Calculated properties

Q: What does DFT (r2SCAN) give for Al5P4As (space group R-3m)?
A: The lattice constant a is 3.589 Å, the lattice constant c is 44.37 Å, the density is 3.359 g/cm³ and the mean distance to the nearest neighbour is 2.519 Å.